DFT results

Within mBJ, Rb3TcO4 (I-42m) (+2% axial strain in the [100] direction) (remark: doubtful) is found to have a direction-averaged hole mass m_h (harmonic mean) of 8.751 m_0.
C4H5N3O2 (P1) (under 6 GPa pressure) was studied in r2SCAN+D3(BJ), where its direction-averaged hole mass m_h (harmonic mean) equals 1.435 m_0.
Cs3InF4 (R3m) was studied in GGA-PBEsol, where its direction-averaged hole mass m_h (harmonic mean) equals 3.347 m_0.
Within GGA-PBEsol, ordered Sn1.5Si1.5N4 (C2) (ε = +1.5% along [001], all other strain components zero) (remark: doubtful) is found to have a direction-averaged hole mass m_h (harmonic mean) of 1.488 m_0.
Mg3Pb4S3Se4 (R3m) was studied in OFR2, where its direction-averaged hole mass m_h (harmonic mean) equals 0.268 m_0.
Within AK13, MgGa2SnN4 (Pmm2) (remark: doubtful) is found to have a direction-averaged hole mass m_h (harmonic mean) of 1.432 m_0.
Within mTASK, Li2Lu2Pd2SnSi (R3m) (in the unit cell of Li2Lu2Pd2SiGe) is found to have a direction-averaged hole mass m_h (harmonic mean) of 0.197 m_0.
LaLuO3 (P3m1) was studied in GGA-PBEsol, where its direction-averaged hole mass m_h (harmonic mean) equals 1.148 m_0.
trirutile-type MgTa2O6 (ε_biax = -1.5% in the (001) plane) was studied in SCAN+rVV10, where its direction-averaged hole mass m_h (harmonic mean) equals 1.825 m_0.
Within GGA-PBEsol, KLa2NbO6 (R3) (remark: doubtful) is found to have a direction-averaged hole mass m_h (harmonic mean) of 2.707 m_0.
Within GGA-PBEsol, BAlN2 (Pca21) (ε_biax = -1.5% in the (001) plane) is found to have a direction-averaged hole mass m_h (harmonic mean) of 0.673 m_0, a strain-induced change in total energy of 7.066 meV per atom and an average in-plane stress (σ_xx + σ_yy)/2 (tensile > 0) of -9.675 GPa.
Within GGA-PBEsol, Ba3SrPd4Te4 (C2) (ε_biax = -0.75% in the (010) plane) (remark: doubtful: the gap is so narrow that the bands may be inverted) is found to have a direction-averaged hole mass m_h (harmonic mean) of 0.400 m_0.
SbAlI6 (C2/m) was studied in vdW-DF-C09, where its direction-averaged hole mass m_h (harmonic mean) equals 2.123 m_0.
vacancy-ordered double perovskite Cs2PtI6 (ε_biax = +1.5% in the (111) plane) was studied in GGA-PBEsol (remark: doubtful), where its direction-averaged hole mass m_h (harmonic mean) equals 0.841 m_0.
YSc3O6 (R-3) was studied in WC (remark: doubtful), where its direction-averaged hole mass m_h (harmonic mean) equals 2.189 m_0.
C2H4N2Te2 (P21/c) was studied in LDA (remark: doubtful), where its direction-averaged hole mass m_h (harmonic mean) equals 0.997 m_0.
ordered Mg0.25Zn0.75Se (P-43m) was studied in WC, where its direction-averaged hole mass m_h (harmonic mean) equals 0.272 m_0.
Within rev-vdW-DF2, WMoSSe3 (Pm) is found to have a direction-averaged hole mass m_h (harmonic mean) of 0.928 m_0.
Within GGA-PBEsol, CaV2O6 (C2/m) (remark: doubtful) is found to have a direction-averaged hole mass m_h (harmonic mean) of 3.506 m_0.
Within r2SCAN+rVV10+SOC, Pb4Cd2O4BrCl3 (P1) (+1.5% (010) biaxial strain, out-of-plane dimension fixed) is found to have a direction-averaged hole mass m_h (harmonic mean) of 1.436 m_0.
C4H7BrINTe2 (Cc) (-1% axial strain in the [001] direction) was studied in r²SCAN, where its direction-averaged hole mass m_h (harmonic mean) equals 2.131 m_0, its strain-induced change in total energy equals 0.070 meV per atom and its axial stress under uniaxial loading (tensile positive) equals -0.136 GPa.
MgPb2Hg2Te5 (Imm2) was studied in GGA-PBEsol (remark: doubtful), where its direction-averaged hole mass m_h (harmonic mean) equals 0.534 m_0.
Sr4MgS5 (I4/mmm) was studied in GGA-PBEsol, where its direction-averaged hole mass m_h (harmonic mean) equals 0.571 m_0, its polycrystalline shear modulus in the Voigt-Reuss-Hill approximation equals 35.18 GPa, its E_Hill equals 86.98 GPa, its C11 equals 98.05 GPa and its C12 equals 44.06 GPa.
Within r²SCAN, Sr3HfSnO7 (I4mm) is found to have a direction-averaged hole mass m_h (harmonic mean) of 1.380 m_0.